[r2SCAN+rVV10] Cs2PtF4 in P4/mmm: magnetic moment per atom = 0.00 Bohr magnetons per atom
[DFT-LDA] TaTe2 in #194: magnetic moment per atom = 0.00 Bohr magnetons per atom
[r²SCAN] LiLuMgN2 in #156: magnetic moment per atom = 0.00 Bohr magnetons per atom
[r²SCAN] La9Sc7O24 in #2: magnetic moment per atom = 0.00 Bohr magnetons per atom
[r²SCAN] Li2BaSrF6 in #225: magnetic moment per atom = 0.00 Bohr magnetons per atom
[r2SCAN+rVV10] Pb3Ti2O7 in #44: magnetic moment per atom = 0.00 Bohr magnetons per atom
[r²SCAN] Tl3BO3 in #176: magnetic moment per atom = 0.00 Bohr magnetons per atom
[GGA-PBEsol] Na8S3 in #164: magnetic moment per atom = 0.00 Bohr magnetons per atom
[r²SCAN] Nb3B2N in #65: magnetic moment per atom = 0.00 Bohr magnetons per atom
[HSE06+D3] AlSiAs in #62: magnetic moment per atom = 0.00 Bohr magnetons per atom
[HSE] BaAlSiH in #156: magnetic moment per atom = 0.00 Bohr magnetons per atom
[r²SCAN] LiMgHfH5 in #156: magnetic moment per atom = 0.00 Bohr magnetons per atom